Calculated properties

When gaseous GeBr3I (name: tribromoiodogermane) is calculated with G0W0@ωB97X-D3(BJ)//ωB97X-D3(BJ), the ionization energy of occupied level 7, counted from the highest, degenerate levels grouped is 17.6 eV.
We ran G0W0@ωB97X-D3(BJ)//ωB97X-D3(BJ) on gaseous GaH(NH2) (name: amidohydridogallium) (remark: not checked against measurements) and found that its ionization energy of occupied level 7, counted from the highest, degenerate levels grouped is 16.4 eV, its ionization energy of occupied level 8, counted from the highest, degenerate levels grouped is 25.4 eV, its ionization energy of occupied level 9, counted from the highest, degenerate levels grouped is 26.2 eV and its ionization energy of occupied level 10, counted from the highest, degenerate levels grouped is 26.8 eV.
When gaseous TaOF2 (name: difluorooxotantalum) is calculated with G0W0@ωB97X-D3(BJ)//ωB97X-D3(BJ) (remark: not checked against measurements), the ionization energy of occupied level 7, counted from the highest, degenerate levels grouped is 16.7 eV, the ionization energy of occupied level 8, counted from the highest, degenerate levels grouped is 17.2 eV, the ionization energy of occupied level 9, counted from the highest, degenerate levels grouped is 28.0 eV, the ionization energy of occupied level 10, counted from the highest, degenerate levels grouped is 36.6 eV and the ionization energy of occupied level 11, counted from the highest, degenerate levels grouped is 37.1 eV.
We ran G0W0@ωB97X-D3(BJ)//ωB97X-D3(BJ) on gaseous Pt(OH)(hfac) (name: (hexafluoroacetylacetonato)(hydroxo)platinum) (remark: not checked against measurements) and found that its ionization energy of occupied level 7, counted from the highest, degenerate levels grouped is 12.4 eV, its ionization energy of occupied level 8, counted from the highest, degenerate levels grouped is 13.2 eV, its ionization energy of occupied level 9, counted from the highest, degenerate levels grouped is 13.7 eV, its ionization energy of occupied level 10, counted from the highest, degenerate levels grouped is 15.4 eV, its ionization energy of occupied level 11, counted from the highest, degenerate levels grouped is 15.8 eV and its ionization energy of occupied level 12, counted from the highest, degenerate levels grouped is 16.3 eV.
We ran G0W0@ωB97X-D3(BJ)//ωB97X-D3(BJ) on gaseous SiMe2(OH)2 (name: dihydroxydimethylsilane) and found that its ionization energy of occupied level 7, counted from the highest, degenerate levels grouped is 14.1 eV, its ionization energy of occupied level 8, counted from the highest, degenerate levels grouped is 14.5 eV, its ionization energy of occupied level 9, counted from the highest, degenerate levels grouped is 14.6 eV, its ionization energy of occupied level 10, counted from the highest, degenerate levels grouped is 14.7 eV, its ionization energy of occupied level 11, counted from the highest, degenerate levels grouped is 17.7 eV and its ionization energy of occupied level 12, counted from the highest, degenerate levels grouped is 18.6 eV.
When gaseous SiH2(thf) (name: dihydrido(tetrahydrofuran)silicon) is calculated with G0W0@ωB97X-D3(BJ)//ωB97X-D3(BJ), the ionization energy of occupied level 7, counted from the highest, degenerate levels grouped is 15.1 eV, the ionization energy of occupied level 8, counted from the highest, degenerate levels grouped is 15.8 eV, the ionization energy of occupied level 9, counted from the highest, degenerate levels grouped is 16.2 eV, the ionization energy of occupied level 10, counted from the highest, degenerate levels grouped is 18.1 eV and the ionization energy of occupied level 11, counted from the highest, degenerate levels grouped is 18.6 eV.
When gaseous VHEt3 (name: triethylhydridovanadium) is calculated with G0W0@ωB97X-D3(BJ)//ωB97X-D3(BJ) (remark: not checked against measurements), the ionization energy of occupied level 7, counted from the highest, degenerate levels grouped is 10.4 eV, the ionization energy of occupied level 8, counted from the highest, degenerate levels grouped is 10.4 eV, the ionization energy of occupied level 9, counted from the highest, degenerate levels grouped is 12.6 eV, the ionization energy of occupied level 10, counted from the highest, degenerate levels grouped is 12.9 eV, the ionization energy of occupied level 11, counted from the highest, degenerate levels grouped is 13.2 eV and the ionization energy of occupied level 12, counted from the highest, degenerate levels grouped is 14.4 eV.
When gaseous Hf(NEtMe)3 (name: tris(ethylmethylamido)hafnium) is calculated with G0W0@ωB97X-D3(BJ)//ωB97X-D3(BJ) (remark: not checked against measurements), the ionization energy of occupied level 7, counted from the highest, degenerate levels grouped is 12.5 eV, the ionization energy of occupied level 8, counted from the highest, degenerate levels grouped is 13.3 eV, the ionization energy of occupied level 9, counted from the highest, degenerate levels grouped is 14.3 eV, the ionization energy of occupied level 10, counted from the highest, degenerate levels grouped is 14.9 eV, the ionization energy of occupied level 11, counted from the highest, degenerate levels grouped is 15.3 eV and the ionization energy of occupied level 12, counted from the highest, degenerate levels grouped is 15.8 eV.
When gaseous SiH(OH)3 (name: trihydroxysilane) is calculated with G0W0@ωB97X-D3(BJ)//ωB97X-D3(BJ), the ionization energy of occupied level 7, counted from the highest, degenerate levels grouped is 15.2 eV, the ionization energy of occupied level 8, counted from the highest, degenerate levels grouped is 18.2 eV and the ionization energy of occupied level 9, counted from the highest, degenerate levels grouped is 19.9 eV.
When gaseous SiF(NH2)2 (name: diamidofluorosilicon) is calculated with G0W0@ωB97X-D3(BJ)//ωB97X-D3(BJ) (remark: not checked against measurements), the ionization energy of occupied level 7, counted from the highest, degenerate levels grouped is 15.5 eV, the ionization energy of occupied level 8, counted from the highest, degenerate levels grouped is 16.0 eV, the ionization energy of occupied level 9, counted from the highest, degenerate levels grouped is 17.2 eV, the ionization energy of occupied level 10, counted from the highest, degenerate levels grouped is 17.4 eV, the ionization energy of occupied level 11, counted from the highest, degenerate levels grouped is 18.4 eV and the ionization energy of occupied level 12, counted from the highest, degenerate levels grouped is 26.8 eV.
When gaseous Ru(PhEt)(cod) (name: (1,5-cyclooctadiene)(ethylbenzene)ruthenium) is calculated with G0W0@ωB97X-D3(BJ)//ωB97X-D3(BJ) (remark: not checked against measurements), the ionization energy of occupied level 7, counted from the highest, degenerate levels grouped is 10.6 eV, the ionization energy of occupied level 8, counted from the highest, degenerate levels grouped is 11.7 eV, the ionization energy of occupied level 9, counted from the highest, degenerate levels grouped is 11.7 eV, the ionization energy of occupied level 10, counted from the highest, degenerate levels grouped is 12.1 eV, the ionization energy of occupied level 11, counted from the highest, degenerate levels grouped is 12.7 eV and the ionization energy of occupied level 12, counted from the highest, degenerate levels grouped is 13.0 eV.
We ran G0W0@ωB97X-D3(BJ)//ωB97X-D3(BJ) on gaseous RuCpMe(CO) (name: carbonyl(cyclopentadienyl)(methyl)ruthenium) (remark: not checked against measurements) and found that its ionization energy of occupied level 7, counted from the highest, degenerate levels grouped is 13.3 eV, its ionization energy of occupied level 8, counted from the highest, degenerate levels grouped is 13.6 eV, its ionization energy of occupied level 9, counted from the highest, degenerate levels grouped is 14.1 eV, its ionization energy of occupied level 10, counted from the highest, degenerate levels grouped is 14.5 eV, its ionization energy of occupied level 11, counted from the highest, degenerate levels grouped is 15.0 eV and its ionization energy of occupied level 12, counted from the highest, degenerate levels grouped is 15.0 eV.
We ran G0W0@ωB97X-D3(BJ)//ωB97X-D3(BJ) on gaseous 4-ClC6H4NH2 (name: 4-chloroaniline) and found that its ionization energy of occupied level 7, counted from the highest, degenerate levels grouped is 13.1 eV, its ionization energy of occupied level 8, counted from the highest, degenerate levels grouped is 13.6 eV, its ionization energy of occupied level 9, counted from the highest, degenerate levels grouped is 14.7 eV, its ionization energy of occupied level 10, counted from the highest, degenerate levels grouped is 15.0 eV, its ionization energy of occupied level 11, counted from the highest, degenerate levels grouped is 15.1 eV and its ionization energy of occupied level 12, counted from the highest, degenerate levels grouped is 16.1 eV.
We ran G0W0@ωB97X-D3(BJ)//ωB97X-D3(BJ) on gaseous TaF3(OH) (name: trifluoro(hydroxo)tantalum) (remark: not checked against measurements) and found that its ionization energy of occupied level 7, counted from the highest, degenerate levels grouped is 16.0 eV, its ionization energy of occupied level 8, counted from the highest, degenerate levels grouped is 16.4 eV, its ionization energy of occupied level 9, counted from the highest, degenerate levels grouped is 17.0 eV, its ionization energy of occupied level 10, counted from the highest, degenerate levels grouped is 18.8 eV, its ionization energy of occupied level 11, counted from the highest, degenerate levels grouped is 31.6 eV and its ionization energy of occupied level 12, counted from the highest, degenerate levels grouped is 36.1 eV.
We ran G0W0@ωB97X-D3(BJ)//ωB97X-D3(BJ) on gaseous RuF(CO)4 (name: tetracarbonylfluororuthenium) (remark: not checked against measurements) and found that its ionization energy of occupied level 7, counted from the highest, degenerate levels grouped is 12.2 eV, its ionization energy of occupied level 8, counted from the highest, degenerate levels grouped is 12.6 eV, its ionization energy of occupied level 9, counted from the highest, degenerate levels grouped is 12.8 eV, its ionization energy of occupied level 10, counted from the highest, degenerate levels grouped is 15.2 eV, its ionization energy of occupied level 11, counted from the highest, degenerate levels grouped is 16.3 eV and its ionization energy of occupied level 12, counted from the highest, degenerate levels grouped is 16.5 eV.
We ran G0W0@ωB97X-D3(BJ)//ωB97X-D3(BJ) on gaseous AsCl2(SH) (name: dichloro(sulfanyl)arsine) and found that its ionization energy of occupied level 7, counted from the highest, degenerate levels grouped is 14.2 eV, its ionization energy of occupied level 8, counted from the highest, degenerate levels grouped is 15.1 eV and its ionization energy of occupied level 9, counted from the highest, degenerate levels grouped is 19.3 eV.